Calculated properties

aqueous conversion of [TaO(C6H5O7)(OH)2]²⁻ (distorted octahedral, singlet, ligand bound by 1 alcohol O and 2 carboxyl O, protonated at carboxyl O) to [Ta(C6H4O7)(OH)3(H2O)]²⁻ (pentagonal bipyramidal, singlet, ligand bound by 1 alcohol O and 2 carboxyl O), balanced by liquid water; ligand, in any protonation state: citrate; LC-ωPBE-D3(BJ)/SMD//B3LYP-D4 with no outer waters (remark: not checked against measurements); standard Gibbs energy change at 25 °C 34.9 kJ/mol
the aqueous conversion of [Hf(H2P2O7)(OH)2(H2O)4] (pentagonal bipyramidal, singlet, ligand bound by 1 phosphoryl O, protonated at phosphoryl O ×2) to [Hf(H2P2O7)(OH)2(H2O)4] (square antiprismatic, singlet, ligand bound by 2 phosphoryl O, protonated at phosphoryl O ×2), ligand, in any protonation state: pyrophosphate; ωB97M-V/SMD//B3LYP-D4 with 12 explicit outer waters and a learned potential's vibrations (remark: not checked against measurements; unsure by about 10 kJ/mol); standard Gibbs energy change at 25 °C 38.0 kJ/mol
aqueous conversion of [La(C4H3O6)(H2O)6] (tricapped trigonal prismatic, singlet, ligand bound by 1 alcohol O, 1 alcohol OH and 1 carboxyl O, protonated at coordinated alcohol O) to [La(C4H3O6)(H2O)4] (capped trigonal prismatic, singlet, ligand bound by 1 alcohol O, 1 alcohol OH and 1 carboxyl O, protonated at coordinated alcohol O), balanced by liquid water; ligand, in any protonation state: L-tartrate; LC-ωPBE-D3(BJ)/SMD//B3LYP-D4 with no outer waters (remark: not checked against measurements); standard Gibbs energy change at 25 °C -6.8 kJ/mol
the aqueous conversion of [Ag(C2H7NO)2]⁺ (T-shaped, singlet, ligand bound by 1 alcohol OH and 2 amine N, protonated at alcohol O and coordinated alcohol O) to [Ag(C2H7NO)2]⁺ (linear, singlet, ligand bound by 2 amine N, protonated at alcohol O ×2), ligand, in any protonation state: ethanolamine; ωB97M-V/SMD//B3LYP-D4 with 12 explicit outer waters and a learned potential's vibrations (remark: not checked against measurements; unsure by about 10 kJ/mol); standard Gibbs energy change at 25 °C 1.0 kJ/mol
aqueous conversion of [WO(C4H4O6)(OH)(H2O)] (distorted square pyramidal, doublet, ligand bound by 1 alcohol O and 1 carboxyl O, protonated at alcohol O and carboxyl O) to [WO(C4H5O6)(OH)2(H2O)2] (octahedral, doublet, ligand bound by 1 carboxyl O, protonated at alcohol O ×2 and carboxyl O), balanced by liquid water; ligand, in any protonation state: L-tartrate; r²SCAN-D4/SMD//B3LYP-D4 with no outer waters (remark: not checked against measurements); standard Gibbs energy change at 25 °C 3.6 kJ/mol
aqueous conversion of [Co(C8H4O4)(H2O)5] (octahedral, quartet, ligand bound by 1 carboxyl O) to [Co(C8H4O4)(H2O)4] (octahedral, quartet, ligand bound by 2 carboxyl O), balanced by liquid water; ligand, in any protonation state: phthalate; PBE0-D3(BJ)/SMD//B3LYP-D4 with no outer waters (remark: not checked against measurements); standard Gibbs energy change at 25 °C 8.7 kJ/mol
aqueous conversion of [Mn(NH3)5(H2O)]³⁺ (octahedral, quintet) to [Mn(NH3)5(H2O)]³⁺ (octahedral, triplet); ωB97M-V/SMD//B3LYP-D4 with 12 explicit outer waters and a learned potential's vibrations (remark: not checked against measurements; unsure by about 10 kJ/mol); standard Gibbs energy change at 25 °C 33.0 kJ/mol
the aqueous conversion of [Y(C6H4O2)(OH)(H2O)5] (dodecahedral, singlet, ligand bound by 2 phenolic O) to [Y(C6H4O2)(OH)(H2O)4] (pentagonal bipyramidal, singlet, ligand bound by 2 phenolic O), balanced by liquid water; ligand, in any protonation state: catecholate; r²SCAN-D4/SMD//B3LYP-D4 with no outer waters (remark: not checked against measurements); standard Gibbs energy change at 25 °C -11.1 kJ/mol
aqueous conversion of [Ba(C2O4)(OH)(H2O)6]⁻ (distorted dodecahedral, singlet, ligand bound by 1 carboxyl O) to [Ba(C2O4)(OH)(H2O)5]⁻ (capped trigonal prismatic, singlet, ligand bound by 1 carboxyl O), balanced by liquid water; ligand, in any protonation state: oxalate; LC-ωPBE-D3(BJ)/SMD//B3LYP-D4 with no outer waters (remark: not checked against measurements); standard Gibbs energy change at 25 °C -10.0 kJ/mol
aqueous conversion of [Pd(C3H2O4)2]²⁻ (square planar, singlet, ligand bound by 4 carboxyl O) to [Pd(C3H2O4)2(H2O)]²⁻ (square planar, singlet, ligand bound by 3 carboxyl O), balanced by liquid water; ligand, in any protonation state: malonate; r²SCAN-D4/SMD//B3LYP-D4 with no outer waters (remark: not checked against measurements); standard Gibbs energy change at 25 °C 31.3 kJ/mol
the aqueous conversion of [Hg(C2H7NO)2]²⁺ (roughly seesaw, singlet, ligand bound by 2 alcohol OH and 2 amine N, protonated at coordinated alcohol O ×2) to [Hg(C2H7NO)2(H2O)2]²⁺ (seesaw, singlet, ligand bound by 2 amine N, protonated at alcohol O ×2), balanced by liquid water; ligand, in any protonation state: ethanolamine; PBE0-D3(BJ)/SMD//B3LYP-D4 with no outer waters (remark: not checked against measurements); standard Gibbs energy change at 25 °C 25.9 kJ/mol
aqueous conversion of [Bi(C6H6O7)(H2O)5]⁺ (distorted dodecahedral, singlet, ligand bound by 1 alcohol OH and 2 carboxyl O, protonated at carboxyl O and coordinated alcohol O) to [Bi(C6H6O7)(H2O)3]⁺ (pentagonal pyramidal, singlet, ligand bound by 1 alcohol OH and 2 carboxyl O, protonated at carboxyl O and coordinated alcohol O), balanced by liquid water; ligand, in any protonation state: citrate; PBE0-D3(BJ)/SMD//B3LYP-D4 with no outer waters (remark: not checked against measurements); standard Gibbs energy change at 25 °C -0.7 kJ/mol
aqueous conversion of [Ce(C5H8NO2)(H2O)7]²⁺ (tricapped trigonal prismatic, doublet, ligand bound by 1 amine N and 1 carboxyl O) to [Ce(C5H8NO2)(H2O)7]²⁺ (square antiprismatic, doublet, ligand bound by 1 carboxyl O), ligand, in any protonation state: L-prolinate; r²SCAN-D4/SMD//B3LYP-D4 with no outer waters (remark: not checked against measurements; Ce's f orbital was held fixed, which can move it by several kJ/mol); standard Gibbs energy change at 25 °C -0.3 kJ/mol
aqueous conversion of [Mg(C2H7O7P2)(H2O)4]⁺ (octahedral, singlet, ligand bound by 2 phosphoryl O, protonated at alcohol O and phosphoryl O ×3) to [Mg(C2H7O7P2)(H2O)5]⁺ (octahedral, singlet, ligand bound by 1 phosphoryl O, protonated at alcohol O and phosphoryl O ×3), balanced by liquid water; ligand, in any protonation state: 1-hydroxyethane-1,1-diphosphonate; LC-ωPBE-D3(BJ)/SMD//B3LYP-D4 with no outer waters (remark: not checked against measurements); standard Gibbs energy change at 25 °C 14.6 kJ/mol
aqueous conversion of [NbO(C10H13N2O8)(H2O)] (distorted pentagonal bipyramidal, singlet, ligand bound by 2 amine N and 3 carboxyl O, protonated at carboxyl O) to [Nb(C10H12N2O8)(OH)(H2O)] (square antiprismatic, singlet, ligand bound by 2 amine N and 4 carboxyl O), balanced by liquid water; ligand, in any protonation state: ethylenediaminetetraacetate; LC-ωPBE-D3(BJ)/SMD//B3LYP-D4 with no outer waters (remark: not checked against measurements); standard Gibbs energy change at 25 °C 7.1 kJ/mol
aqueous conversion of [Hf(C2O4)2(OH)2(H2O)]²⁻ (pentagonal bipyramidal, singlet, ligand bound by 4 carboxyl O) to [Hf(C2O4)2(OH)2]²⁻ (octahedral, singlet, ligand bound by 4 carboxyl O), balanced by liquid water; ligand, in any protonation state: oxalate; ωB97M-V/SMD//B3LYP-D4 with no outer waters (remark: not checked against measurements); standard Gibbs energy change at 25 °C -1.8 kJ/mol
aqueous conversion of [Au(C2HO4)(H2O)3]²⁺ (square planar, singlet, ligand bound by 1 carboxyl O, protonated at carboxyl O) to [Au(C2H2O4)(OH)(H2O)2]²⁺ (square planar, singlet, ligand bound by 1 carboxyl O, protonated at carboxyl O ×2), balanced by liquid water; ligand, in any protonation state: oxalate; ωB97M-V/SMD//B3LYP-D4 with no outer waters (remark: not checked against measurements); standard Gibbs energy change at 25 °C -0.7 kJ/mol
the aqueous conversion of [Fe(C2H3O2)(OH)(H2O)4] (octahedral, quintet, ligand bound by 1 carboxyl O) to [Fe(C2H3O2)(OH)(H2O)2] (trigonal bipyramidal, quintet, ligand bound by 2 carboxyl O), balanced by liquid water; ligand, in any protonation state: acetate; ωB97M-V/SMD//B3LYP-D4 with no outer waters (remark: not checked against measurements); standard Gibbs energy change at 25 °C -7.0 kJ/mol
the aqueous conversion of [Zr(C6H10NO4)(OH)(H2O)2] (capped octahedral, singlet, ligand bound by 2 alcohol O, 1 amine N and 1 carboxyl O) to [Zr(C6H11NO4)(OH)2] (octahedral, singlet, ligand bound by 1 alcohol O, 1 alcohol OH, 1 amine N and 1 carboxyl O, protonated at coordinated alcohol O), balanced by liquid water; ligand, in any protonation state: bicinate; LC-ωPBE-D3(BJ)/SMD//B3LYP-D4 with no outer waters (remark: not checked against measurements); standard Gibbs energy change at 25 °C -10.3 kJ/mol
aqueous conversion of [Ga(C5H8NO2)(H2O)4]²⁺ (octahedral, singlet, ligand bound by 1 amine N and 1 carboxyl O) to [Ga(C5H9NO2)(OH)(H2O)3]²⁺ (trigonal bipyramidal, singlet, ligand bound by 1 carboxyl O, protonated at amine N), balanced by liquid water; ligand, in any protonation state: L-prolinate; r²SCAN-D4/SMD//B3LYP-D4 with no outer waters (remark: not checked against measurements); standard Gibbs energy change at 25 °C 9.7 kJ/mol
aqueous conversion of [Sb(C2H3O2)2(OH)(H2O)] (seesaw, singlet, ligand bound by 2 carboxyl O) to [Sb(C2H3O2)2(OH)] (seesaw, singlet, ligand bound by 3 carboxyl O), balanced by liquid water; ligand, in any protonation state: acetate; ωB97M-V/SMD//B3LYP-D4 with no outer waters (remark: not checked against measurements); standard Gibbs energy change at 25 °C -17.8 kJ/mol
aqueous conversion of [Sc(NO3)(OH)(H2O)4]⁺ (distorted pentagonal bipyramidal, singlet, ligand bound by 2 O) to [Sc(NO3)(OH)(H2O)5]⁺ (dodecahedral, singlet, ligand bound by 2 O), balanced by liquid water; ligand, in any protonation state: nitrate; ωB97M-V/SMD//B3LYP-D4 with no outer waters (remark: not checked against measurements); standard Gibbs energy change at 25 °C 15.1 kJ/mol
the aqueous conversion of [Ce(C6H5O7)(H2O)5]⁺ (dodecahedral, singlet, ligand bound by 1 alcohol O and 2 carboxyl O, protonated at carboxyl O) to [Ce(C6H6O7)(OH)(H2O)3]⁺ (pentagonal bipyramidal, singlet, ligand bound by 1 alcohol O and 2 carboxyl O, protonated at carboxyl O ×2), balanced by liquid water; ligand, in any protonation state: citrate; PBE0-D3(BJ)/SMD//B3LYP-D4 with no outer waters (remark: not checked against measurements); standard Gibbs energy change at 25 °C 10.6 kJ/mol
aqueous conversion of [Ce(C6H8N3O2)(H2O)7]²⁺ (tricapped trigonal prismatic, doublet, ligand bound by 1 amine N and 1 carboxyl O, protonated at ring N) to [Ce(C6H8N3O2)(H2O)6]²⁺ (tricapped trigonal prismatic, doublet, ligand bound by 1 amine N, 1 carboxyl O and 1 ring N, protonated at ring N), balanced by liquid water; ligand, in any protonation state: L-histidinate; LC-ωPBE-D3(BJ)/SMD//B3LYP-D4 with no outer waters (remark: not checked against measurements); standard Gibbs energy change at 25 °C -12.2 kJ/mol
aqueous conversion of [WOCl(OH)4]²⁻ (octahedral, doublet) to [WO2Cl(OH)2]²⁻ (trigonal bipyramidal, doublet), water in the balanced reaction taken as liquid; PBE0-D3(BJ)/SMD//B3LYP-D4 with no outer waters (remark: not checked against measurements); standard Gibbs energy change at 25 °C 7.4 kJ/mol
aqueous conversion of [ScBr(H2O)5]²⁺ (octahedral, singlet) to [ScBr(H2O)6]²⁺ (pentagonal bipyramidal, singlet), water in the balanced reaction taken as liquid; r²SCAN-D4/SMD//B3LYP-D4 with no outer waters (remark: not checked against measurements); standard Gibbs energy change at 25 °C 6.2 kJ/mol
aqueous conversion of [Co(C7H5O2)(H2O)5]⁺ (octahedral, quartet, ligand bound by 1 carboxyl O) to [Co(C7H5O2)(H2O)4]⁺ (octahedral, quartet, ligand bound by 2 carboxyl O), balanced by liquid water; ligand, in any protonation state: benzoate; r²SCAN-D4/SMD//B3LYP-D4 with no outer waters (remark: not checked against measurements); standard Gibbs energy change at 25 °C -1.1 kJ/mol
aqueous conversion of [Mn(C6H4O2)2(H2O)]²⁻ (distorted trigonal bipyramidal, sextet, ligand bound by 4 phenolic O) to [Mn(C6H4O2)2(H2O)2]²⁻ (square pyramidal, sextet, ligand bound by 3 phenolic O), balanced by liquid water; ligand, in any protonation state: catecholate; PBE0-D3(BJ)/SMD//B3LYP-D4 with no outer waters (remark: not checked against measurements); standard Gibbs energy change at 25 °C 14.1 kJ/mol
the aqueous conversion of [Hf(C2O4)2(OH)(H2O)2]⁻ (pentagonal bipyramidal, singlet, ligand bound by 4 carboxyl O) to [Hf(C2O4)2(OH)(H2O)]⁻ (octahedral, singlet, ligand bound by 4 carboxyl O), balanced by liquid water; ligand, in any protonation state: oxalate; PBE0-D3(BJ)/SMD//B3LYP-D4 with no outer waters (remark: not checked against measurements); standard Gibbs energy change at 25 °C 14.3 kJ/mol
aqueous conversion of [Pd(C2H4NO2)2] (square planar, singlet, ligand bound by 2 amine N and 2 carboxyl O) to [Pd(C2H4NO2)2(H2O)] (square planar, singlet, ligand bound by 2 amine N and 1 carboxyl O), balanced by liquid water; ligand, in any protonation state: glycinate; ωB97M-V/SMD//B3LYP-D4 with no outer waters (remark: not checked against measurements); standard Gibbs energy change at 25 °C 36.1 kJ/mol
the aqueous conversion of [Cu(C6H5O)(H2O)2] (T-shaped, singlet, ligand bound by 1 phenolic O) to [Cu(C6H5O)(H2O)] (linear, singlet, ligand bound by 1 phenolic O), balanced by liquid water; ligand, in any protonation state: phenolate; ωB97M-V/SMD//B3LYP-D4 with 12 explicit outer waters and a learned potential's vibrations (remark: not checked against measurements; unsure by about 10 kJ/mol); standard Gibbs energy change at 25 °C 1.0 kJ/mol
aqueous conversion of [Fe(C5H11NO2S)(OH)(H2O)4]²⁺ (octahedral, sextet, ligand bound by 1 carboxyl O, protonated at amine N) to [Fe(C5H11NO2S)(OH)(H2O)3]²⁺ (octahedral, sextet, ligand bound by 1 carboxyl O and 1 thioether S, protonated at amine N), balanced by liquid water; ligand, in any protonation state: L-methioninate; ωB97M-V/SMD//B3LYP-D4 with 12 explicit outer waters and a learned potential's vibrations (remark: not checked against measurements; unsure by about 10 kJ/mol); standard Gibbs energy change at 25 °C 17.0 kJ/mol